DFT results

r²SCAN ΔSCF predicts that the metal atom (of those within 4 Å) whose 1s level changes most at interstitial H (charge +1) in a-In-Zn-O (cation ratio In:Zn = 1:2) (remark: not checked against measurements; a learned potential made the glass; some sites include a lasting rearrangement of the glass) has a scatter (1σ) of the core-level In 3d binding-energy shift (over 6 sites where that is In) of 0.18 eV.